## reaction Al(EtCp)Cl* → Al(EtCp)* + Cl* on Al-terminated Ni2Al3(10-11)
RPBE//rev-vdW-DF2 results
remark: this method puts whole depositions too far uphill
reaction energy (each species adsorbed separately): -0.76 eV

## the reaction Hf(HN(CH3)2)(N(CH3)2)2CpN* → Hf(N(CH3)2)2CpN* + HN(CH3)2* on Hf/N-terminated HfN(100)
optB88-vdW//rev-vdW-DF2 results
remark: this method puts whole depositions too far uphill
reaction energy (each species adsorbed separately): -0.37 eV

## reaction AlH(acac)* → Al(acac)* + H* on Al-terminated NiAl(100), acac: acetylacetonate
optB88-vdW//rev-vdW-DF2 results
remark: this method puts whole depositions too far uphill
reaction energy (each species adsorbed separately): 0.29 eV

## reaction CH3* → CH2* + H* on Si-terminated NiSi2(111) precovered with 3.5 CH3 per nm², surface cell area 1.15 nm²
optB88-vdW//rev-vdW-DF2 results
remark: not checked against measurements
reaction energy (each species adsorbed separately): 0.89 eV

## (10-10) face of AlN, otherwise bare, reaction SiH3* → SiH2* + H* (decomposition of an adsorbed fragment; the group's H moves to a surface Al atom that is three or more bonds from its site, and its Si atom bonds to a surface N atom that is two bonds from its site) at two bonded surface atoms (Al-H and N-SiH3), 1.23 nm² supercell
HSE06-D3(BJ)//r2SCAN+rVV10 results
remark: not checked against measurements
reaction energy: 0.93 eV

## GaF3 in amorphous form, ligand transfer F* + Hacac → acac* + HF, which hands acac to a top Ga atom (originally bonded to 5 F), 1.39 nm² surface cell
rev-vdW-DF2//r2SCAN+rVV10 results
remark: not checked against measurements; one site of one small amorphous model; other bonds change too
reaction energy (from the separated reactants to the adsorbed products, before desorption): -0.92 eV

## OH-terminated amorphous SiO2 (4.1 OH/nm²), reaction O-H* + O-Mn(C5H5)* → (O)2Mn* + CpH (later ligand exchange; following O-H* + MnCp2 → O-Mn(C5H5)* + CpH; the grafted Mn is bonded to one O and one OH of the surface), 1.45 nm² surface cell
rev-vdW-DF2//r2SCAN+rVV10 results
remark: not checked against measurements; one patch of a glass that a learned potential made
reaction energy (to the separated products): 1.07 eV
reaction energy (to the adsorbed products, before desorption): -0.05 eV
desorption energy of the gaseous product: 1.12 eV

## the reaction SiH4* → SiH3* + H* on Ir(111) precovered with 1.9 acac per nm², 1.61 nm² cell, acac: acetylacetonate
r2SCAN+rVV10//rev-vdW-DF2 results
remark: not checked against measurements; an adsorbed state may be short-lived; it may split as it lands; a bond is so stretched that an adsorbate may be little more than its pieces
reaction energy (each species adsorbed separately): -2.69 eV

## surface reaction BH3(ads) + I(ads) → BH2(ads) + HI(ads) on Mo(321) bearing 6.3 preadsorbed I per nm², surface cell area 1.11 nm²
r2SCAN+rVV10//rev-vdW-DF2 results
remark: not checked against measurements; an adsorbed state may be short-lived
reaction energy (each species adsorbed separately): 1.41 eV

## reaction Al(hfac)Cl* → AlCl* + hfac* on Al/Cu-terminated θ-CuAl2(101), hfac: hexafluoroacetylacetonate
RPBE//rev-vdW-DF2 results
remark: this method puts whole depositions too far uphill; the surface itself rearranges
reaction energy (each species adsorbed separately): 1.03 eV

## F-covered RuAl(110) (1.0 F/nm² on the terrace), etch step *RuF3 + *F → RuF4(g) (the Ru is an adatom, and takes F from the terrace), 1.00 nm² surface cell
rev-vdW-DF2//r2SCAN+rVV10 results
remark: not checked against measurements; its electronic state is in doubt; r2SCAN+rVV10's magnetism here may be an artefact
reaction energy (to the adsorbed products, before desorption): 1.00 eV
reaction energy (to the adsorbed product in its lowest form found): 0.54 eV

## reaction Ti(CH3NCH2)(N(CH3)2)* → Ti(N(CH3)2)* + CH3NCH2* on Si/Ti-terminated Ti5Si3(0001)
rev-vdW-DF2 results
remark: this method puts whole depositions too far uphill; the program warned about an electronic state
reaction energy (each species adsorbed separately): 0.35 eV

## the reaction Al(C2H5)2* + CuCl* → Al(C2H5)2Cl* + Cu* on Al/Cu-terminated η2-CuAl(001) (axes b < c < a)
RPBE//rev-vdW-DF2 results
remark: this method puts whole depositions too far uphill
reaction energy (each species adsorbed separately): 0.05 eV

## hydroxylated α-Al2O3(0001) surface bearing 15.3 bridging OH per nm², reaction O-H* + WCl6 → O-WCl5* + HCl (first ligand exchange), 1.37 nm² supercell
r2SCAN+rVV10 results
remark: not checked against measurements; other bonds change too
reaction energy (from the separated reactants to the separated products): -0.78 eV
reaction energy (from the separated reactants to the adsorbed products, before desorption): -1.30 eV
desorption energy of the gaseous product: 0.52 eV

## Si2H6* → SiH3SiH2* + H* step on Si-terminated CoSi2(111) at an N,N'-diisopropylacetamidinate (iPr-amd) precoverage of 1.3 nm⁻², 1.49 nm² cell, iPr-amd: N,N'-diisopropylacetamidinate
optB88-vdW//rev-vdW-DF2 results
remark: not checked against measurements
reaction energy (each species adsorbed separately): -0.69 eV

## reaction SiCl2N(C(CH3)(NCH3))(CH3)* ⟶ SiClN(C(CH3)(NCH3))(CH3)* + Cl* on a NiSi(010) slab terminated by Ni and Si (cell axes ordered b < a < c)
optB88-vdW//rev-vdW-DF2 results
remark: not checked against measurements
reaction energy (each species adsorbed separately): -0.33 eV